DFT results

At the AM05 level, ZnHfN2 (zinc hafnium nitride) (I4_1/amd, No. 141) shows a volume of 11.1 Å3/atom.